Si$_{3}$GeC$_{2}$O$_{4}$ (space group C2, #5) by PBE+D3(BJ) => formation energy -1.4 eV per atom
NbWS$_{2}$Se$_{2}$ (space group P3m1, #156), neutral sulfur vacancy ($\mathrm{V_{S}}$) (next to 3 W), 24 atoms per supercell by optB88-vdW => density of electronic states g(E) within roughly 0.4 eV on either side of the Fermi level 0.443 states/eV per atom
Ta$_{5}$Nb (space group P2/m, #10) by PBEsol (remark: without LO-TO splitting) => highest phonon wavenumber at q = 0 (without LO–TO splitting) 175 cm-1
TaNbP$_{2}$ (space group Pmm2, #25) by PET-OMAD-S (machine-learned potential) => frequency of the lowest Γ-point optical mode (negative values denote imaginary frequencies) 72.78 cm-1
(11-20) NaCrSe$_{2}$ surface (space group R-3m, #166), 5.6 Å thick by PBEsol => surface energy per unit area 0.8 J/m^2
Sn3SiO8 (space group Pmmm) by r²SCAN => calculated band-gap energy 1.5 eV
NiAl (space group R-3m, #166), platinum incorporated on the nickel sublattice ($\mathrm{Pt_{Ni}}$), +1.6% biaxial strain in the (0001) plane (cubic {111}), 1 in 16 substituted by PBE => density of electronic states g(E) within roughly 0.4 eV on either side of the Fermi level 0.490 states/eV per atom
(100) TaWGe$_{4}$ surface (space group Cmmm, #65), 7.1 Å thick by WC => E$_{vac}$ − E$_{F}$ 4.3 eV
ScAg, thin (110)-oriented layer, thickness ~10 Å, Li replacing the outermost Sc atoms by rev-vdW-DF2 => E$_{vac}$ − E$_{F}$ 3.6 eV
InAlSb2 (space group P3m1), Se substituting for Sb (site 5 of 6), 1 in 18 by PBEsol => calculated occupied-unoccupied gap 0.000 eV
MoReS3Se (space group Pm), sheet, 1 layer by PBE+D3(BJ) => density of electronic states g(E) within roughly 0.2 eV on either side of the Fermi level 0.480 states/eV per atom
(110) Sc$_{2}$Ta$_{2}$GaAs surface (space group F222, #22), 11.4 Å thick by PW91 => E$_{vac}$ − E$_{F}$ 3.7 eV